Simulation summary

* amorphous InGaZnO4 of low density (5.53 g/cm³), Zn atom (with a share of the trapped electrons; neighbours O at 1.88, 2.14 and 2.14 Å; nearest metal In at 2.60 Å; 3.89 Å from the defect) at an O vacancy holding one H (charge -1; as H on metal; the missing O was bonded to 1 In and 2 Ga; nearest metals Ga at 1.6 Å, In at 2.3 Å, Ga at 2.6 Å, Zn at 3.5 Å and Ga at 3.5 Å): r2SCAN meta-GGA (remark: a learned potential made the glass; metals trap two of the electrons, and in HSE06 such forms are almost never as stable as charge +1; includes a lasting rearrangement of the glass) change in s-orbital occupation in the atomic sphere relative to the same atom in the defect-free structure 0.08
* non-crystalline In–Ga–Zn oxide with [In]:[Ga]:[Zn] = 4:2:3, In atom (with a share of the trapped electrons; neighbours O at 2.08, 2.13, 2.23 and 2.52 Å; nearest metal Ga at 2.69 Å; 1.69 Å from the defect) at an O vacancy (charge 0; the missing O was bonded to 1 In, 1 Ga and 1 Zn; nearest metals Ga at 1.5 Å, In at 1.7 Å, Zn at 2.3 Å, In at 3.2 Å and Zn at 3.4 Å): r2SCAN meta-GGA (remark: a learned potential made the glass) change in s-orbital occupation in the atomic sphere relative to the same atom in the defect-free structure 0.11
* Ga-Zn-O in the amorphous phase (Ga:Zn at. ratio 1:1), Zn atom (with a share of the trapped electrons; neighbours O at 2.02, 2.03 and 2.47 Å; nearest metal Zn at 2.41 Å; 2.78 Å from the defect) at interstitial H (charge -1; as a hydroxyl; nearest metals Ga at 2.5 Å, Ga at 2.5 Å, Zn at 2.5 Å, Zn at 2.6 Å and Zn at 2.8 Å): r2SCAN meta-GGA (remark: a learned potential made the glass; metals trap two of the electrons, and in HSE06 such forms are almost never as stable as charge +1) change in s-orbital occupation in the atomic sphere relative to the same atom in the defect-free structure 0.19
* non-crystalline In–Ga–Zn oxide with [In]:[Ga]:[Zn] = 2:1:1, In atom (with a share of the trapped electrons; neighbours O at 2.11, 2.18, 2.26 and 2.40 Å; nearest metal In at 3.18 Å; 1.63 Å from the defect) at an O vacancy (charge 0; the missing O was bonded to 2 In and 1 Ga; nearest metals In at 1.6 Å, In at 1.8 Å, In at 2.7 Å, Ga at 2.8 Å and Ga at 3.4 Å): r2SCAN meta-GGA (remark: a learned potential made the glass) change in s-orbital occupation in the atomic sphere relative to the same atom in the defect-free structure 0.09
* non-crystalline In–Ga–Zn oxide with [In]:[Ga]:[Zn] = 1:1:2, Zn atom (with a share of the trapped electrons; neighbours O at 1.95, 2.03 and 2.03 Å; nearest metal Zn at 2.40 Å; 1.72 Å from the defect) at an O vacancy (charge 0; the missing O was bonded to 1 In, 1 Ga and 2 Zn; nearest metals Zn at 1.6 Å, Zn at 1.7 Å, In at 2.1 Å, Ga at 2.9 Å and Ga at 3.7 Å): r2SCAN meta-GGA (remark: a learned potential made the glass; includes a lasting rearrangement of the glass) change in s-orbital occupation in the atomic sphere relative to the same atom in the defect-free structure 0.05
* non-crystalline In–Ga–Zn oxide with [In]:[Ga]:[Zn] = 3:1:2, In atom (with a share of the trapped electrons; neighbours O at 2.15, 2.27, 2.29 and 2.35 Å; nearest metal Zn at 2.70 Å; 1.93 Å from the defect) at an O vacancy (charge 0; the missing O was bonded to 3 In and 1 Zn; nearest metals Zn at 1.6 Å, In at 1.9 Å, In at 2.5 Å, In at 2.9 Å and In at 3.1 Å): r2SCAN meta-GGA (remark: a learned potential made the glass; it may ionize in a larger cell) change in s-orbital occupation in the atomic sphere relative to the same atom in the defect-free structure 0.15
* non-crystalline In–Ga–Zn oxide with [In]:[Ga]:[Zn] = 4:1:1, In atom (with a share of the trapped electrons; neighbours O at 2.14, 2.23 and 2.27 Å; nearest metal In at 2.88 Å; 3.55 Å from the defect) at interstitial H (charge -1; as a hydroxyl; nearest metals Zn at 2.2 Å, In at 2.4 Å, In at 2.6 Å, Ga at 2.7 Å and Zn at 3.2 Å): r2SCAN meta-GGA (remark: a learned potential made the glass; the structure isn't a minimum in HSE06; metals trap two of the electrons, and in HSE06 such forms are almost never as stable as charge +1; includes a lasting rearrangement of the glass) change in s-orbital occupation in the atomic sphere relative to the same atom in the defect-free structure 0.21
* non-crystalline In–Ga–Zn oxide with [In]:[Ga]:[Zn] = 1:1:4, Ga atom (with a share of the trapped electrons; neighbours O at 1.84, 1.96 and 2.08 Å; nearest metal Zn at 2.41 Å; 2.56 Å from the defect) at interstitial H (charge -1; as a hydroxyl; nearest metals Zn at 2.2 Å, Zn at 2.4 Å, Zn at 2.4 Å, Ga at 2.6 Å and In at 2.9 Å): r2SCAN meta-GGA (remark: a learned potential made the glass; it may ionize in a larger cell; metals trap two of the electrons, and in HSE06 such forms are almost never as stable as charge +1) change in s-orbital occupation in the atomic sphere relative to the same atom in the defect-free structure 0.14
* non-crystalline In–Ga–Zn oxide with [In]:[Ga]:[Zn] = 1:2:1, Ga atom (with a share of the trapped electrons; neighbours O at 1.88, 1.90 and 1.94 Å; nearest metal Ga at 2.52 Å; 1.66 Å from the defect) at an O vacancy (charge 0; the missing O was bonded to 3 Ga; nearest metals Ga at 1.5 Å, Ga at 1.7 Å, Ga at 2.6 Å, Ga at 3.4 Å and Zn at 3.4 Å): r2SCAN meta-GGA (remark: a learned potential made the glass) change in s-orbital occupation in the atomic sphere relative to the same atom in the defect-free structure 0.08
* non-crystalline In–Ga–Zn oxide with [In]:[Ga]:[Zn] = 2:1:2, Ga atom (with a share of the trapped electrons; neighbours O at 1.86, 1.93 and 1.96 Å; nearest metal In at 2.70 Å; 1.8 Å from the defect) at an O vacancy (charge 0; the missing O was bonded to 3 In and 1 Ga; nearest metals Ga at 1.8 Å, In at 2.0 Å, In at 2.4 Å, In at 2.5 Å and Ga at 3.5 Å): r2SCAN meta-GGA (remark: a learned potential made the glass) change in s-orbital occupation in the atomic sphere relative to the same atom in the defect-free structure 0.13